beta-Zn2V2O7
functional: r²SCAN+rVV10
crystal density: 4.36 g cm⁻³
decomposition energy ΔEd (compound minus competing phases): 14 meV per atom
cohesive energy Ec: 5.27 eV/atom

Gd3TlO (Pm-3m, No. 221)
functional: r²SCAN+rVV10
ΔEf: -1.5 eV/atom